half-Heusler BiPdGd by vdW-DF3-opt2 (remark: in its own antiferromagnetic order) => total magnetic moment per atom 0.0 μB/atom
zinc-blende cuprous chloride by RPBE => ΔH$_{f}$ -0.4 eV atom⁻¹ [lab value: formation enthalpy -137 kJ/mol (298 K)]